huebnerite MnWO4, +1.5% (100) biaxial strain | r2SCAN+rVV10 | harmonic average of the effective mass of holes over crystal directions: 1.002 m₀ | maximum spin magnetic moment on a single atom: 4.451 μ_B; vs lab value: unstrained MnWO4 (P2/c): ordered moment 4.42 μB (for Mn)